Co₂HfSi₂ (I4/mmm, #139), +2% biaxial strain in (110), no Poisson relaxation / DFT-r2SCAN / density of states within about 0.2 eV of the Fermi level: 0.447 states/eV per atom / energy relative to the unstrained cell: 15.73 meV/atom / mean in-plane stress, positive in tension: 9.181 GPa
In₃Al₂GaSb₆ (P31m, #157), (0001)-plane biaxial strain: -0.75% / DFT (LDA) / energy relative to the unstrained cell: 1.199 meV/atom / mean in-plane stress, positive in tension: -0.846 GPa
Cs₃RbAu₄ (Pm3̄m, #221) / PET-MAD-S 1.6 (machine-learned potential) / energy of formation: -0.26 eV/atom
MgGa2HfO6 (R3) / HSE06+BSE / refractive index at 589 nm with excitons: 2.069